First-principles data

* rhombohedral SrAgZnGa in R3m: BEEF-vdW formation energy per atom -0.3 eV/atom
* trigonal Ce2O2Te (cerium oxytelluride) in P-3m1: DFT (PBEsol) (remark: without LO-TO splitting) ω_max(Γ) 351 1/cm
* orthorhombic Pb2CdSSe2 in Imm2: HISS (remark: doubtful) directionally averaged hole effective mass (harmonic mean) 0.310 m_0
* CaZrGeO5 in C2/c, -0.8% biaxial strain in the (001) plane: rigid-ion Morse (force field) mean atomic volume 14 Å³/atom
* tetragonal YMoGe in P4/nmm, using the YTaGe cell parameters: DFT (PBEsol) lowest optical phonon frequency at Γ (imaginary shown as negative) 75.22 1/cm
* Co3Si2 in R-3m: r2SCAN meta-GGA (remark: without LO-TO splitting) ω_max(Γ) 486 1/cm
* rhombohedral FrOsF6 in R-3m: r2SCAN meta-GGA (remark: doubtful) electron band mass 5.92 m_0
* tetragonal BaAl3Si in I4mm: PET-MAD-S 1.6 (machine-learned potential) (remark: without LO-TO splitting) ω_max(Γ) 330 1/cm